r2SCAN meta-GGA predicts that BaRhIrSn₂ intermetallic (I-4m2, no. 119) has a mean density of states in a window of roughly ±0.2 eV centred on E_F of 0.368 states/eV per atom, a polarization-averaged intraband plasma energy of 3.383 eV, a ħω_p,ab of 2.890 eV, an intraband plasma energy for polarisation parallel to the c axis of 4.199 eV, an orientationally averaged ρλ figure of merit of 27.49 10⁻¹⁶ Ω m² and an in-plane ρλ product of 31.72 10⁻¹⁶ Ω m². r2SCAN+SOC predicts that LaCo₂SiGe (I4mm, no. 107) has a mean density of states in a window of roughly ±0.2 eV centred on E_F of 0.656 states/eV per atom. HSE06 hybrid DFT gives Ti₃Pd₂Zn intermetallic (P4mm, no. 99) a mean density of states in a window of roughly ±0.2 eV centred on E_F of 0.480 states/eV per atom, a spin polarization around the Fermi energy of 2.35 % and a largest single-site spin moment (m_max) of 1.019 μ_B. LAK gives TiFeNiAl (F-43m) (+3% biaxial strain in the (001) plane) a mean density of states in a window of roughly ±0.2 eV centred on E_F of 0.361 states/eV per atom, a mean magnitude of the group velocity on the Fermi surface of 3.540 10⁵ m/s, a spin polarization around the Fermi energy of 82.64 % and a largest single-site spin moment (m_max) of 1.395 μ_B. HSE06 hybrid DFT predicts that the ruthenium aluminum germanide Ru₄Al₃Ge (P4/mmm, no. 123) has a mean density of states in a window of roughly ±0.2 eV centred on E_F of 0.443 states/eV per atom. HSE06 hybrid DFT predicts that BaAl₂PtAu intermetallic (I4mm, no. 107) has a mean density of states in a window of roughly ±0.2 eV centred on E_F of 0.472 states/eV per atom. DFT-LDA gives TiNb₄ intermetallic (R-3m, no. 166) a mean density of states in a window of roughly ±0.2 eV centred on E_F of 1.519 states/eV per atom. TM gives the vanadium ruthenium silicide VRuSi (P6₃/mmc, no. 194) a mean density of states in a window of roughly ±0.2 eV centred on E_F of 0.670 states/eV per atom. revTPSS gives InAl3N2As2 (P3m1) a mean density of states in a window of roughly ±0.2 eV centred on E_F of 0.070 states/eV per atom. WC predicts that Pd3MgCu2 (P-3m1) has a mean density of states in a window of roughly ±0.2 eV centred on E_F of 0.409 states/eV per atom. DFT (PBEsol) predicts that ScAu₂Cd intermetallic (Fm-3m, no. 225) has a mean density of states in a window of roughly ±0.2 eV centred on E_F of 0.516 states/eV per atom and a mean magnitude of the group velocity on the Fermi surface of 6.965 10⁵ m/s. TM predicts that Y₂Pt₃AuAl₂ intermetallic (P3m1, no. 156) has a mean density of states in a window of roughly ±0.2 eV centred on E_F of 0.541 states/eV per atom. LAK gives Y3Zr2N4 (P-3m1) a mean density of states in a window of roughly ±0.2 eV centred on E_F of 0.408 states/eV per atom. optB86b-vdW gives CaIrSn intermetallic (P4/nmm, no. 129) (-1.5% biaxial strain parallel to (001)) a mean density of states in a window of roughly ±0.2 eV centred on E_F of 0.512 states/eV per atom. MS0 gives MgZr2Rh (P4mm) (at 4.5 GPa) a mean density of states in a window of roughly ±0.2 eV centred on E_F of 0.469 states/eV per atom and a mean magnitude of the group velocity on the Fermi surface of 4.109 10⁵ m/s. TPSS gives cubic perovskite BaMoO₃ (ε_biax = +3.6% in the (001) plane, all other strains zero) a mean density of states in a window of roughly ±0.2 eV centred on E_F of 0.442 states/eV per atom, a strain energy of 40.33 meV per atom and a mean in-plane normal stress in the tension-positive convention of 12.71 GPa. WC gives the hafnium niobium nitride Hf₂NbN₂ (R-3m, no. 166) a mean density of states in a window of roughly ±0.2 eV centred on E_F of 0.411 states/eV per atom. DFT (PBEsol) predicts that B33 HfPt has a mean density of states in a window of roughly ±0.2 eV centred on E_F of 0.471 states/eV per atom, a mean magnitude of the group velocity on the Fermi surface of 4.274 10⁵ m/s, a polarization-averaged intraband plasma energy of 4.022 eV and an orientationally averaged ρλ figure of merit of 16.68 10⁻¹⁶ Ω m². DFT-LDA predicts that the cobalt platinum nitride Co₃PtN (Pm-3m, no. 221) (ε_biax = +2% in the (001) plane, all other strains zero) has a mean density of states in a window of roughly ±0.2 eV centred on E_F of 1.092 states/eV per atom, a spin polarization around the Fermi energy of -73.51 % and a largest single-site spin moment (m_max) of 1.526 μ_B. DFT-LDA gives LaHf₂In₃ intermetallic (P4/mmm, no. 123) a mean density of states in a window of roughly ±0.2 eV centred on E_F of 0.841 states/eV per atom. HSE06 hybrid DFT predicts that Ba4GeP (P4/mmm) (+1.8% shear strain between [110] and [001]) has a mean density of states in a window of roughly ±0.2 eV centred on E_F of 0.546 states/eV per atom, a strain energy of 0.329 meV per atom and a shear stress τ of 0.145 GPa. DFT (PBEsol) predicts that the niobium aluminum carbide Nb₂AlC (R3m, no. 160) has a mean density of states in a window of roughly ±0.2 eV centred on E_F of 0.386 states/eV per atom and a mean magnitude of the group velocity on the Fermi surface of 4.910 10⁵ m/s. r2SCAN meta-GGA gives MgHfIrZn (F-43m) (on the lattice of MgTiIrZn) a mean density of states in a window of roughly ±0.2 eV centred on E_F of 0.491 states/eV per atom, a mean magnitude of the group velocity on the Fermi surface of 5.240 10⁵ m/s, a polarization-averaged intraband plasma energy of 4.976 eV and an orientationally averaged ρλ figure of merit of 10.84 10⁻¹⁶ Ω m². vdW-DF3-opt2 predicts that Au (Fm-3m) (+3% uniaxial strain along [110], other dimensions held) has a mean density of states in a window of roughly ±0.2 eV centred on E_F of 0.291 states/eV per atom, a mean magnitude of the group velocity on the Fermi surface of 13.35 10⁵ m/s and a uniaxial normal stress (compression negative) of 5.171 GPa. r2SCAN meta-GGA predicts that CoPd₅ intermetallic (P-62m, no. 189) (remark: doubtful: the run may have ended in a false, metastable or unconverged electronic or spin state) has a mean density of states in a window of roughly ±0.2 eV centred on E_F of 1.052 states/eV per atom, a spin polarization around the Fermi energy of -71.45 % and a largest single-site spin moment (m_max) of 2.423 μ_B. mBEEF gives fluorite-type NiSi₂ (shear strain of +6.75% between the [110] and [001] directions) a mean density of states in a window of roughly ±0.2 eV centred on E_F of 0.296 states/eV per atom, a mean magnitude of the group velocity on the Fermi surface of 6.283 10⁵ m/s, a strain energy of 10.92 meV per atom and a shear stress τ of 3.917 GPa. SOGGA predicts that Ni₂Ga₂Al intermetallic (P-3m1, no. 164) (+0.5% biaxial strain parallel to (0001)) has a mean density of states in a window of roughly ±0.2 eV centred on E_F of 0.274 states/eV per atom, a strain energy of 0.570 meV per atom and a mean in-plane normal stress in the tension-positive convention of 1.602 GPa. HSE06 hybrid DFT gives the chromium aluminum boride Cr₂AlB (P6₃/mmc, no. 194) (+1.6% [11-20] uniaxial strain) a mean density of states in a window of roughly ±0.2 eV centred on E_F of 0.172 states/eV per atom, a strain energy of 0.491 meV per atom and a uniaxial normal stress (compression negative) of 2.064 GPa. DFT (PBEsol) predicts that Li₂RhIn intermetallic (F-43m, no. 216) has a mean density of states in a window of roughly ±0.2 eV centred on E_F of 0.355 states/eV per atom, a mean magnitude of the group velocity on the Fermi surface of 7.544 10⁵ m/s, a polarization-averaged intraband plasma energy of 6.110 eV and an orientationally averaged ρλ figure of merit of 10.59 10⁻¹⁶ Ω m². HISS predicts that HfAuCuIn intermetallic (F-43m, no. 216) (using the HfPdCuIn cell parameters) has a mean density of states in a window of roughly ±0.2 eV centred on E_F of 0.260 states/eV per atom and a mean magnitude of the group velocity on the Fermi surface of 9.004 10⁵ m/s. HISS+SOC gives Ta₂InAl intermetallic (I-4m2, no. 119) a mean density of states in a window of roughly ±0.2 eV centred on E_F of 0.407 states/eV per atom and a mean magnitude of the group velocity on the Fermi surface of 4.667 10⁵ m/s. DFT (PBEsol) gives the iron nickel phosphide FeNiP (P-62m, no. 189) a mean density of states in a window of roughly ±0.2 eV centred on E_F of 0.618 states/eV per atom, a spin polarization around the Fermi energy of -70.05 % and a largest single-site spin moment (m_max) of 1.298 μ_B.